First-principles data

At the r²SCAN level, Li2AuGe [F-43m] (in the Li2AuSn lattice) shows a DOS within ~0.2 eV of EF of 0.282 states/eV per atom and a Fermi velocity averaged over the Fermi surface of 9.080 10⁵ m/s.
According to PBE0, AlP [P63/mmc] has a calculated bandgap of 1.84 eV. In the lab, AlP (zincblende, F-43m) shows a band gap of 2.42 eV (300 K, indirect).